Computed values

DFT (r2SCAN) gives an orthorhombic CuBiSF2(1 0 0) slab [Cmcm, No. 63] (3.8 Å thick film) a conduction band minimum below the vacuum level of 3.13 eV.
DFT (r2SCAN) gives an In-on-Ge substitution (In(Ge)) in orthorhombic perovskite zinc metagermanate (1/8 substitution) an energy of substitution of 2.42 eV.
hybrid DFT (HSE06) gives Ca2La2Pd2CuAg [Cm] an atomic volume of 25.9 Å3/atom.
sX-LDA predicts that rhombohedral Cd6HgTe7 [R3m, No. 160] has a calculated maximum bandgap in the neighbourhood of the Fermi energy of 0.818 eV and a calculated HOMO-LUMO energy gap ΔEHL of 0.818 eV.
DFT (r2SCAN) predicts that a monoclinic Zr2Mo3Ge4(1 0 0) slab [P21/c, No. 14] (12.8 Å thick film) has an average nearest-neighbour interatomic distance of 2.586 angstrom, a slab thickness between the outermost nuclei of 11.79 angstrom and a minimum nearest-neighbour distance of 2.469 angstrom.
DFT-PBEsol gives a (1 1 0)-oriented surface of monoclinic SrV2O6 (strontium metavanadate) [C2/m, No. 12] (13.4 Å thick film) a calculated direct gap Eg,dir of 2.408 eV.
optB86b-vdW predicts that a La-on-Y substitution (La(Y)) in rhombohedral Mg2YPd4Al [R-3m, No. 166] (1/4 substitution) has a N(E) within ~0.4 eV of EF of 0.421 states/eV per atom.
DFT-PBEsol predicts that neutral H at an interstitial site (H(i)) in tetragonal ordered YPt2Ge1.5Si0.5 [P-4m2, No. 115] (cell size N_atoms = 30) has a N(E) within ~0.4 eV of EF of 0.392 states/eV per atom.
r2SCAN+SOC predicts that a neutral native C interstitial (C(i)) in rhombohedral Ti2GaC [R-3m, No. 166] (cell size N_atoms = 64) has a N(E) within ~0.4 eV of EF of 0.371 states/eV per atom.
BEEF-vdW predicts that a neutral Mn-on-Ge antisite (site 1 of 3) in La2Cu3MnGe4 [P-4m2] (30-atom cell, from the pure elements) (remark: doubtful: it includes the strain energy of another functional's geometry) has a formation energy of 0.98 eV.
DFT-PBEsol predicts that monoclinic ordered Ta0.25Nb0.75P [Cm, No. 8] has a N(E) within ~0.4 eV of EF of 0.510 states/eV per atom and an alloy formation enthalpy from the Cmcm parent compounds TaP and NbP of -0.633 meV atom⁻¹.
DFT-PBEsol predicts that cubic BePb3S4 [P-43m, No. 215] has an atomic volume of 28.0 Å3/atom.
DFT-PBEsol gives an orthorhombic Fr2TeS2(1 1 0) slab [Cmc21, No. 36] (12.8 Å thick film) a calculated direct gap Eg,dir of 1.392 eV.
DFT-PBEsol gives a neutral Zn antisite on the Pt site (Zn(Pt)) (4-fold site) in tetragonal Pt7ZnSi2 [I4/mmm, No. 139] (cell size N_atoms = 30) a N(E) within ~0.4 eV of EF of 0.418 states/eV per atom.
SOGGA predicts that the (100) surface of Ni3Al2 [Fdd2] (4.2 Å film) has an electron work function of 4.73 eV.
DFT (r2SCAN) predicts that a neutral Mg monovacancy (V(Mg)) in cubic Mg2NiAg [Fm-3m, No. 225] (cell size N_atoms = 32) has a N(E) within ~0.4 eV of EF of 0.437 states/eV per atom.
DFT (r2SCAN) predicts that a Cd-on-Al substitution (Cd(Al)) (4-fold site) in tetragonal La2CuZn4Al3 [P-4m2, No. 115] (16.7% Cd substitution) (remark: doubtful) has a unit cell dimension c of 10.45 angstrom.
DFT (r2SCAN) gives B substituting for C in Nb2AuC [P63/mmc] (1 in 8) a N(E) within ~0.4 eV of EF of 0.531 states/eV per atom.
DFT (r2SCAN) predicts that orthorhombic B5P2AsSb2 [Imm2, No. 44] has a calculated band gap of 0.63 eV.
hybrid DFT (HSE06) gives an isolated sheet of trigonal CoRe2O8 [P-3m1, No. 164] (1 ML) a total magnetic moment per atom of 0.27 μB/atom.
rev-vdW-DF2 predicts that a neutral P antisite on the B site (P(B)) (next to 4 P) in monoclinic B6P3AsSb2 [Cm, No. 8] (cell size N_atoms = 36) has a calculated maximum bandgap in the neighbourhood of the Fermi energy of 0.218 eV and a calculated HOMO-LUMO energy gap ΔEHL of 0.000 eV.
hybrid DFT (HSE06) gives a rhombohedral MgLa2VO6(11-20) slab [R-3, No. 148] (5.5 Å thick film) a conduction band minimum below the vacuum level of 1.90 eV.
rev-vdW-DF2 predicts that a neutral Ge-on-Ir antisite (10-fold site) in Ir5Ge7 [I4mm] (36-atom cell) has a N(E) within ~0.4 eV of EF of 0.231 states/eV per atom.
OFR2 gives a Ru-on-Ir substitution (Ru(Ir)) in monoclinic Ba2Ir2BSn2 [C2/m, No. 12] (1/8 substitution) (remark: doubtful: it includes the strain energy of another functional's geometry) an energy of substitution of 0.73 eV.
r2SCAN+rVV10 gives a neutral native W interstitial (W(i)) in hexagonal NbW3S6Se2 [P-6m2, No. 187] (cell size N_atoms = 36) a maximum host-atom displacement Δr_max of 1.401 angstrom.
vdW-DF2 predicts that the (100) surface of KPdH [Cmcm] (13.6 Å film) has an ionisation energy of 3.59 eV.
DFT-PBEsol predicts that a neutral P-on-S antisite in a sheet of Ag2CdP2S6 (33-atom cell, from the pure elements) has a formation energy of 1.85 eV.
MACE-MPA-0 (machine-learned potential) predicts that orthorhombic B8N3P4As [Pmm2, No. 25] has an enthalpy of formation of -0.23 eV per atom.
hybrid DFT (HSE06) gives a rhombohedral Ag2GaAl4(11-20) slab [R-3m, No. 166] (6.0 Å thick film) a calculated band gap of 0.00 eV.
DFT (r2SCAN) predicts that monoclinic YScPt2 [P21/m, No. 11] has a N(E) within ~0.4 eV of EF of 0.509 states/eV per atom.
DFT-PBEsol gives a neutral Sc antisite on the Se site (Sc(Se)) (next to 1 Ca and 5 Sc) in tetragonal CaScSe2 [P4/nmm, No. 129] (cell size N_atoms = 32) a N(E) within ~0.4 eV of EF of 0.505 states/eV per atom.
hybrid DFT (HSE06) predicts that a Nb-on-Ti substitution (Nb(Ti)) in cubic Ti6Rh7Al16 [Fm-3m, No. 225] (1/6 substitution) (remark: doubtful: it includes the strain energy of another functional's geometry) has an energy of substitution of -0.23 eV.